Computed values

K₃Ta₂BiO₉ [P-3m1], Hf_Ta center, 1 in 4; r2SCAN (remark: doubtful: the moment doesn't fit the electron count, so bands are partly filled on this k-mesh); theoretical largest Eg near the Fermi energy 1.944 eV; theoretical E_gap (HOMO-LUMO) 0.000 eV
Ca₂Pt₃Sn [R-3m], Au_Pt center, 1 in 12; optB88-vdW; D(E) averaged from about 0.4 eV below to about 0.4 eV above EF 0.449 states/eV per atom
Mg₂GeSiO₆ [P2₁/c]; PBEsol; B0 220 GPa
Pb₅SSe₃Te [Cm]; LDA (remark: doubtful); me* 0.12 m₀